First-principles data

Task: estimate the one-shot HSE06 on r²SCAN+rVV10 orbitals and geometries result for a free-standing (100) slab of tetragonal (P42/nmc) Hf0.5Zr0.5O2 with 8 cation layers (hkl for a 3.6 × 3.6 × 5.2 Å cell, Hf/Zr planes alternating, 1 × (O → NH) per face per 37 Å²) (remark: not checked against measurements; it may have no barrier to the lower form; only metastable).
Answer: surface energy γ (mean of both faces, relative to the crystal and free NH3 and H2O at 0 K) 1.87 J/m² and E_rel w.r.t. bulk monoclinic P21/c, NH3(g) and H2O(g) at 0 K 666.6 meV per cation